Simulation summary

1. Co at the Σ7 (321)[-111] symmetric tilt grain boundary in fcc Cu, substituting for Cu 3.4 Å from the boundary plane, one solute atom per 0.96 nm²: r2SCAN meta-GGA (remark: this method missed its lab check) E_seg relative to a substitutional site in bulk Cu (negative if bound) -0.01 eV
2. Co at the Cu(111)/Ta-terminated rock-salt TaN(111) coincidence interface, solute coverage 1 atom per 0.72 nm², 13:9 coincidence cell, 13.9° rotation, TaN strained -2.3% and -2.3%: DFT (PBEsol) (remark: not checked against measurements; an idealized interface, with no sites tried inside the TaN; the partner has distorted) ΔE_seg for the most stable segregation site, bulk Cu substitutional reference (negative = attractive) -0.39 eV